{"formula": "Cu(001) on TeO2(100) (paratellurite structure)", "xc": "r2SCAN+rVV10", "remark": "this method failed a lab check: a work of adhesion's change between two substrates", "ideal work of separation (W_sep) [J m⁻²]": 0.750, "work of adhesion (capped at twice the metal surface energy) [J m⁻²]": 0.753, "θc [degrees]": 129}